At the r2SCAN+rVV10 level, free-standing wz-ZnO(10-10) (bulk space group P6_3mc, thickness of 6 cation layers) (2×1 cell, bare, doped with 1 In for Zn and 1 N for O per 34 Å² cell, dopants in the middle layers) (remark: not checked against measurements) shows an average bond-vector distortion on doping, cation layer 1 from the surface, two-face average of 0.01 Å, an average bond-vector distortion on doping, cation layer 2 from the surface, two-face average of 0.02 Å and an average bond-vector distortion on doping, cation layer 3 from the surface, two-face average of 0.09 Å. According to r2SCAN+rVV10, a vacuum-separated ZrO2 (101) slab containing 6 cation planes and constructed from the tetragonal structure (space group P42/nmc) (indexed on a 3.6 × 3.6 × 5.2 Å cell, 1×2 cell, bare, doped with 1 Si for Zr per 91 Å² cell, dopants in the second cation layer) (remark: not checked against measurements) has a mean change on doping in the bond vectors of cation layer 1, counted from the face near the dopants of 0.25 Å, a mean change on doping in the bond vectors of cation layer 2, counted from the face near the dopants of 0.20 Å, a mean change on doping in the bond vectors of cation layer 3, counted from the face near the dopants of 0.11 Å, a mean change on doping in the bond vectors of cation layer 4, counted from the face near the dopants of 0.04 Å, a mean change on doping in the bond vectors of cation layer 5, counted from the face near the dopants of 0.03 Å and a mean change on doping in the bond vectors of cation layer 6, counted from the face near the dopants of 0.04 Å. At the r2SCAN+rVV10 level, a Pca2_1 ZrO2 (010) slab in vacuum (6 cation layers) (polar axis c, 2×1 cell, bare, doped with 1 Ge for Zr per 54 Å² cell, dopants in the middle layers) (remark: not checked against measurements) shows an average bond-vector distortion on doping, cation layer 1 from the surface, two-face average of 0.10 Å, an average bond-vector distortion on doping, cation layer 2 from the surface, two-face average of 0.21 Å and an average bond-vector distortion on doping, cation layer 3 from the surface, two-face average of 0.41 Å. At the r2SCAN+rVV10 level, a free-standing (0001) film of 6 cation layers cut from hexagonal (P-3m1) La2O3 (indexed on a 3.9 × 3.9 × 6.1 Å cell, 2×2 cell, bare, doped with 1 Y for La per 53 Å² cell, dopants in the outermost cation layer) (remark: not checked against measurements) shows a mean change on doping in the bond vectors of cation layer 1, counted from the face near the dopants of 0.19 Å, a mean change on doping in the bond vectors of cation layer 2, counted from the face near the dopants of 0.14 Å, a mean change on doping in the bond vectors of cation layer 3, counted from the face near the dopants of 0.05 Å, a mean change on doping in the bond vectors of cation layer 4, counted from the face near the dopants of 0.03 Å, a mean change on doping in the bond vectors of cation layer 5, counted from the face near the dopants of 0.02 Å and a mean change on doping in the bond vectors of cation layer 6, counted from the face near the dopants of 0.02 Å. According to r2SCAN+rVV10, a Pca2_1 HfO2 (001) slab in vacuum (6 cation layers) (polar axis c, 1×2 cell, with 2 × (OH⁻ added on the positive face and H⁺ added on the negative face), doped with 2 In for Hf and 1 O vacancy per 52 Å² cell, dopants in the outermost cation layer at the polarization's negative face) (remark: not checked against measurements) has a mean Δ bond vector, doped vs undoped, cation layer 1 from the positive end of the polarization of 0.01 Å, a mean Δ bond vector, doped vs undoped, cation layer 2 from the positive end of the polarization of 0.01 Å, a mean Δ bond vector, doped vs undoped, cation layer 3 from the positive end of the polarization of 0.02 Å, a mean Δ bond vector, doped vs undoped, cation layer 4 from the positive end of the polarization of 0.06 Å, a mean Δ bond vector, doped vs undoped, cation layer 5 from the positive end of the polarization of 0.23 Å and a mean Δ bond vector, doped vs undoped, cation layer 6 from the positive end of the polarization of 0.74 Å. At the r2SCAN+rVV10 level, a free-standing (001) film of 6 cation layers cut from antipolar orthorhombic (Pbca) Hf0.5Zr0.5O2 (indexed on a 10.0 × 5.2 × 5.1 Å cell, Hf and Zr in alternate planes, bare, doped with 1 Ti for Hf per 53 Å² cell, dopants in the outermost cation layer) (remark: not checked against measurements) shows a mean change on doping in the bond vectors of cation layer 1, counted from the face near the dopants of 0.11 Å, a mean change on doping in the bond vectors of cation layer 2, counted from the face near the dopants of 0.02 Å, a mean change on doping in the bond vectors of cation layer 3, counted from the face near the dopants of 0.01 Å, a mean change on doping in the bond vectors of cation layer 4, counted from the face near the dopants of 0.00 Å, a mean change on doping in the bond vectors of cation layer 5, counted from the face near the dopants of 0.00 Å and a mean change on doping in the bond vectors of cation layer 6, counted from the face near the dopants of 0.00 Å. According to r2SCAN+rVV10, a free-standing (100) film of 6 cation layers cut from polar orthorhombic (Pca21) Hf0.5Zr0.5O2 (polar axis c, Hf and Zr in alternate planes, 1×2 cell, bare, doped with 2 In for Hf and 1 O vacancy per 51 Å² cell, dopants in the second cation layer at the face with the lower vacuum level before doping) (remark: not checked against measurements) has a mean bond-vector displacement upon doping in cation plane 1, counted from the undoped film's higher-vacuum-level face of 0.01 Å, a mean bond-vector displacement upon doping in cation plane 2, counted from the undoped film's higher-vacuum-level face of 0.02 Å, a mean bond-vector displacement upon doping in cation plane 3, counted from the undoped film's higher-vacuum-level face of 0.03 Å, a mean bond-vector displacement upon doping in cation plane 4, counted from the undoped film's higher-vacuum-level face of 0.11 Å, a mean bond-vector displacement upon doping in cation plane 5, counted from the undoped film's higher-vacuum-level face of 0.37 Å and a mean bond-vector displacement upon doping in cation plane 6, counted from the undoped film's higher-vacuum-level face of 0.56 Å. At the r2SCAN+rVV10 level, a free-standing (001) film of 6 cation layers cut from polar orthorhombic (Pca21) Hf0.5Zr0.5O2 (polar axis c, Hf and Zr in alternate planes, 1×2 cell, with 2 × (OH⁻ added on the positive face and H⁺ added on the negative face), doped with 2 Ga for Hf and 1 O vacancy per 53 Å² cell, dopants in the outermost cation layer at the polarization's positive face) (remark: not checked against measurements) shows a mean Δ bond vector, doped vs undoped, cation layer 1 from the positive end of the polarization of 0.48 Å, a mean Δ bond vector, doped vs undoped, cation layer 2 from the positive end of the polarization of 0.14 Å, a mean Δ bond vector, doped vs undoped, cation layer 3 from the positive end of the polarization of 0.06 Å, a mean Δ bond vector, doped vs undoped, cation layer 4 from the positive end of the polarization of 0.02 Å, a mean Δ bond vector, doped vs undoped, cation layer 5 from the positive end of the polarization of 0.01 Å and a mean Δ bond vector, doped vs undoped, cation layer 6 from the positive end of the polarization of 0.00 Å. At the r2SCAN+rVV10 level, a free-standing (-111) film of 6 cation layers cut from monoclinic (P21/c) ZrO2 (2×1 cell, bare, doped with 2 La for Zr and 1 O vacancy per 89 Å² cell, dopants in the middle layers) (remark: not checked against measurements) shows an average bond-vector distortion on doping, cation layer 1 from the surface, two-face average of 0.02 Å, an average bond-vector distortion on doping, cation layer 2 from the surface, two-face average of 0.06 Å and an average bond-vector distortion on doping, cation layer 3 from the surface, two-face average of 0.21 Å. At the r2SCAN+rVV10 level, a free-standing (111)-cut slab of CaF₂-type CeO2 (Fm-3m) containing 6 cation planes (1×2 cell, bare, doped with 2 Gd for Ce and 1 O vacancy per 102 Å² cell, dopants in the second cation layer) (remark: not checked against measurements) shows a mean change on doping in the bond vectors of cation layer 1, counted from the face near the dopants of 0.25 Å, a mean change on doping in the bond vectors of cation layer 2, counted from the face near the dopants of 0.13 Å, a mean change on doping in the bond vectors of cation layer 3, counted from the face near the dopants of 0.03 Å, a mean change on doping in the bond vectors of cation layer 4, counted from the face near the dopants of 0.01 Å, a mean change on doping in the bond vectors of cation layer 5, counted from the face near the dopants of 0.00 Å and a mean change on doping in the bond vectors of cation layer 6, counted from the face near the dopants of 0.00 Å. According to r2SCAN+rVV10, a vacuum-separated HfO2 (101) slab containing 6 cation planes and constructed from the tetragonal structure (space group P42/nmc) (indexed on a 3.6 × 3.6 × 5.2 Å cell, 1×2 cell, bare, doped with 2 Al for Hf and 1 O vacancy per 89 Å² cell, dopants in the outermost cation layer) (remark: not checked against measurements) has a mean change on doping in the bond vectors of cation layer 1, counted from the face near the dopants of 0.58 Å, a mean change on doping in the bond vectors of cation layer 2, counted from the face near the dopants of 0.36 Å, a mean change on doping in the bond vectors of cation layer 3, counted from the face near the dopants of 0.27 Å, a mean change on doping in the bond vectors of cation layer 4, counted from the face near the dopants of 0.18 Å, a mean change on doping in the bond vectors of cation layer 5, counted from the face near the dopants of 0.13 Å and a mean change on doping in the bond vectors of cation layer 6, counted from the face near the dopants of 0.14 Å. According to r2SCAN+rVV10, a Pca2_1 Hf0.5Zr0.5O2 (111) slab in vacuum (6 cation layers) (polar axis c, Hf and Zr in alternate planes, with 1 × (OH⁻ added on the positive face and H⁺ added on the negative face), doped with 1 Ge for Hf per 45 Å² cell, dopants in the outermost cation layer at the polarization's negative face) (remark: not checked against measurements; includes a lasting rearrangement of the host) has a mean Δ bond vector, doped vs undoped, cation layer 1 from the positive end of the polarization of 0.00 Å, a mean Δ bond vector, doped vs undoped, cation layer 2 from the positive end of the polarization of 0.00 Å, a mean Δ bond vector, doped vs undoped, cation layer 3 from the positive end of the polarization of 0.01 Å, a mean Δ bond vector, doped vs undoped, cation layer 4 from the positive end of the polarization of 0.03 Å, a mean Δ bond vector, doped vs undoped, cation layer 5 from the positive end of the polarization of 0.14 Å and a mean Δ bond vector, doped vs undoped, cation layer 6 from the positive end of the polarization of 0.44 Å.